CsCl-type CaPd; DFT (r2SCAN); mean atomic volume 21.5 Å^3/atom
monoclinic Ru3Te5 (P21/c, #14); r²SCAN+rVV10; mean atomic volume 22.3 Å^3/atom
hexagonal InO (P63/mmc, #194), no spin; DFT (r2SCAN); mean atomic volume 16.5 Å^3/atom
cubic CsInCl3 (Fm-3m, #225); HSEsol; mean atomic volume 32.5 Å^3/atom
trigonal MnFeF6 (P-3, #147); hybrid DFT (HSE06); mean atomic volume 15.4 Å^3/atom
tetragonal InTi3N3 (P4/nmm, #129); DFT (r2SCAN); mean atomic volume 12.0 Å^3/atom
monoclinic Ni2SiTe4 (Pm, #6); r²SCAN+rVV10; mean atomic volume 23.0 Å^3/atom
monoclinic CoIr2S5 (P21/m, #11), no spin; r²SCAN+rVV10; mean atomic volume 15.9 Å^3/atom
tetragonal Sr2LaCoO5 (P4/nmm, #129); r²SCAN+U; mean atomic volume 13.9 Å^3/atom
triclinic Au2O3Se3S (P1, #1); r²SCAN+rVV10; mean atomic volume 20.2 Å^3/atom
orthorhombic CaAl24O36 (Amm2, #38); hybrid DFT (HSE06); mean atomic volume 9.8 Å^3/atom
BaLaTiS4 (P4/nmm); hybrid DFT (HSE06); mean atomic volume 25.6 Å^3/atom
Mn2Sn2O5 (P63/mmc); r²SCAN+U+rVV10; mean atomic volume 14.1 Å^3/atom
orthorhombic Ti2NbAl2 (Immm, #71); DFT (r2SCAN); mean atomic volume 16.6 Å^3/atom
tetragonal Fe4Co4PtGa (P4/mmm, #123); DFT (r2SCAN); mean atomic volume 12.0 Å^3/atom
tetragonal NaBaB11C (P4mm, #99); r²SCAN+rVV10; mean atomic volume 10.3 Å^3/atom